{"formula": "SiH4 on am-Ta2O5 with a surface OH concentration of 4.7×10¹⁴ cm⁻²", "case": "adsorbed without dissociation, 0.79/nm²", "xc": "rev-vdW-DF2//r2SCAN+rVV10", "remark": "not checked against measurements; one small patch, and a learned potential made the glass; the surface is metastable, as it has a lower form", "adsorption energy (negative if bound) [eV]": -0.33}
{"formula": "NMe3 adsorbed on dried amorphous SiO2, with strained, exposed Si and 1.4 free OH per nm²", "case": "adsorbed without dissociation, 0.69/nm²", "xc": "RPBE-D3//r2SCAN+rVV10", "remark": "the same calculation in r2SCAN+rVV10 missed its lab check; one small patch, and a learned potential made the glass; the surface is metastable, as it has a lower form", "adsorption energy (negative if bound) [eV]": -1.62}
{"formula": "Cl atom adsorbed on an otherwise clean β-Si3N4(0001) slab", "case": "surface concentration 0.67E14 cm-2", "xc": "RPBE-D3//r2SCAN+rVV10", "remark": "not checked against measurements; the surface is metastable, as it has a lower form", "adsorption energy (negative if bound) [eV]": -3.10, "E_ad referenced to 0.5 Cl2 [eV]": -1.80}
{"formula": "RuCp2 adsorbed on bare wurtzite ZnO(10-10)", "case": "adsorbed without dissociation, 0.75/nm²", "xc": "rev-vdW-DF2//r2SCAN+rVV10", "remark": "not checked against measurements", "adsorption energy (negative if bound) [eV]": -0.83}
{"formula": "SiH3(NiPr2)/freestanding 1L-MoS2 with V_S in the top S plane at a concentration of 1 per 16 sites of that plane", "case": "adsorbed without dissociation, 0.72/nm²", "xc": "ωB97M-V//r2SCAN+rVV10", "remark": "not checked against measurements", "adsorption energy (negative if bound) [eV]": -0.69}
{"formula": "CH3CH(CH3)NCCH2 on the Si-terminated (111) surface of NiSi2", "xc": "rev-vdW-DF2", "remark": "this method missed its lab check", "adsorption energy E_ads (negative = bound) [eV]": -2.23, "formation energy relative to CH4(g), NH3(g) and H2(g) [eV]": 3.93}
{"formula": "SiHF3 on a NiSi(010) surface terminated by both Ni and Si atoms (indexed with b < a < c)", "xc": "RPBE//rev-vdW-DF2", "remark": "the same calculation in rev-vdW-DF2 missed its lab check; some starts fell apart, so it may be short-lived", "adsorption energy E_ads (negative = bound) [eV]": 0.18, "formation energy relative to HF(g), SiH4(g) and H2(g) [eV]": -3.34}
{"formula": "benzotriazole adsorbed on fluorinated α-Al2O3(0001), with 15.3 bridging F per nm²", "case": "coverage 0.73 per nm², intact", "xc": "r2SCAN+rVV10", "remark": "not checked against measurements", "adsorption energy (negative if bound) [eV]": -0.55}
{"formula": "SiMe3F adsorbed on hydroxylated monoclinic HfO2(-111), with 2.3 terminal OH and 2.3 bridging OH per nm²", "case": "adsorbed without dissociation, 0.76/nm²", "xc": "rev-vdW-DF2//r2SCAN+rVV10", "remark": "not checked against measurements; at best metastable, as a reacted form is lower in r2SCAN+rVV10", "adsorption energy (negative if bound) [eV]": -0.84}
{"formula": "atomic S adsorbed on bare C54-TiSi2(001)", "case": "surface concentration 0.64E14 cm-2", "xc": "RPBE", "remark": "not checked against measurements; the thin slab distorts; the surface is metastable, as it has a lower form", "adsorption energy (negative if bound) [eV]": -4.87}
{"formula": "EtCOOH adsorbed on bare Si(100), with buckled dimers (p(2×2))", "case": "adsorbed without dissociation, 0.85/nm²", "xc": "ωB97M-V//r2SCAN+rVV10", "remark": "the same calculation in r2SCAN+rVV10 missed its lab check", "adsorption energy (negative if bound) [eV]": -1.75}
{"formula": "AlHCl2 on Al/Sc-terminated Al3Sc(111)", "xc": "RPBE//rev-vdW-DF2", "remark": "the same calculation in rev-vdW-DF2 missed its lab check", "adsorption energy E_ads (negative = bound) [eV]": -1.04, "formation energy w.r.t. Al(s) + HCl(g) + H2(g) [eV]": -2.66}
{"formula": "BF3 on the pristine bixbyite Y2O3 (111) surface", "case": "adsorbed without dissociation, 0.52/nm²", "xc": "RPBE-D3//r2SCAN+rVV10", "remark": "not checked against measurements", "adsorption energy (negative if bound) [eV]": -2.35}
{"formula": "H2S on unpassivated InP(110)", "case": "adsorbed without dissociation, 0.68/nm²", "xc": "RPBE-D3//r2SCAN+rVV10", "remark": "the same calculation in r2SCAN+rVV10 missed its lab check", "adsorption energy (negative if bound) [eV]": -0.75}
{"formula": "SiCl4 adsorbed on Si-terminated tetragonal MoSi2(112) precovered with 3.2 CH per nm²", "case": "surface cell area 1.24 nm²", "xc": "RPBE//rev-vdW-DF2", "remark": "the same calculation in rev-vdW-DF2 missed its lab check on clean surfaces", "adsorption energy E_ads (negative = bound) [eV]": 0.24, "change in E_ads with respect to the pristine surface (positive = less strongly bound) [eV]": 0.02}
{"formula": "C2H6 on Al/Ir-terminated IrAl(110)", "xc": "r2SCAN+rVV10//rev-vdW-DF2", "remark": "the same calculation in rev-vdW-DF2 missed its lab check", "adsorption energy E_ads (negative = bound) [eV]": -0.26, "energy of formation from CH4(g) and H2(g) [eV]": 0.54}
{"formula": "HF(ads) on clean Nb(110)", "case": "adsorbed without dissociation, 0.81/nm²", "xc": "r2SCAN+rVV10", "remark": "this method missed its lab check; at best metastable, as a reacted form is lower in r2SCAN+rVV10", "adsorption energy (negative if bound) [eV]": -0.42}
{"formula": "SiH(NMe2)3 adsorbed on TiN(111), with a full layer of NH in the places of the next N", "case": "coverage 1.08 per nm², intact", "xc": "rev-vdW-DF2", "remark": "not checked against measurements; an idealized termination", "adsorption energy (negative if bound) [eV]": -0.59}
{"formula": "adsorbed N(CH3)3 on Ni(111)", "xc": "r2SCAN+rVV10//rev-vdW-DF2", "remark": "the same calculation in rev-vdW-DF2 missed its lab check", "adsorption energy E_ads (negative = bound) [eV]": -1.29, "formation energy relative to CH4(g), NH3(g) and H2(g) [eV]": 1.67}
{"formula": "SiMeCl3 adsorbed on bare NiAl(110)", "case": "adsorbed without dissociation, 1.08/nm²", "xc": "r2SCAN+rVV10", "remark": "this method missed its lab check; at best metastable, as a reacted form is lower in r2SCAN+rVV10", "adsorption energy (negative if bound) [eV]": -0.40}
{"formula": "F(ads) on Ir(211) predosed with F to 14.6 atoms per nm²", "case": "surface cell area 1.09 nm²", "xc": "rev-vdW-DF2", "remark": "this method missed its lab check on clean surfaces; the layer rearranges into a higher form than its reference, and a lower one may exist; the layer has a lower arrangement that the search missed", "adsorption energy E_ads (negative = bound) [eV]": -2.83, "change in E_ads with respect to the pristine surface (positive = less strongly bound) [eV]": 1.42}
{"formula": "atomic Cl adsorbed on chlorinated rutile TiO2(110), with 2.6 terminal Cl and 2.6 bridging Cl per nm²", "case": "coverage 0.87 per nm²", "xc": "HSE06-D3//r2SCAN+rVV10", "remark": "not checked against measurements; depends on the slab's thickness; a bond of the surface opens", "adsorption energy (negative if bound) [eV]": -1.22, "E_ad referenced to 0.5 Cl2 [eV]": 0.10}
{"formula": "AlCl3 on the pristine SrO-terminated (001) surface of tetragonal SrTiO3", "case": "adsorbed without dissociation, 0.83/nm²", "xc": "r2SCAN+rVV10", "remark": "not checked against measurements; the real surface's reconstruction is left out; counts from the monomer, though the vapour can be largely dimers", "adsorption energy (negative if bound) [eV]": -4.50}
{"formula": "NH2 on clean amorphous InGaZnO4", "case": "adsorbed without dissociation, 0.86/nm²", "xc": "rev-vdW-DF2//r2SCAN+rVV10", "remark": "not checked against measurements; the gap nearly closes, so it's sensitive to the cell and method; one small patch, and a learned potential made the glass", "adsorption energy (negative if bound) [eV]": -1.60}